Task: estimate the harmonic transition-state theory on rev-vdW-DF2 result for the reaction O2* → 2 O* on Ru(10-15) precovered with 0.6 cymene per nm² (1.69 nm² cell, cymene: p-cymene) (remark: this method missed its lab check on clean surfaces' barriers; the search may have missed a lower arrangement of the layer; any barrier to entering the layer is left out).
Answer: common logarithm of the reaction probability per surface collision from the gas phase at 300 °C, layer blocking not included 0.0

Q: What does harmonic transition-state theory on optB88-vdW//rev-vdW-DF2 give for the reaction HCOOH* → CHOH* + O* on Mo(110) precovered with 3.6 PF3 per nm² (1.12 nm² cell) (remark: the same calculation in rev-vdW-DF2 missed its lab check on clean surfaces' barriers; any barrier to entering the layer is left out)?
A: The common logarithm of the reaction probability per surface collision from the gas phase at 300 °C, layer blocking not included is 0.0.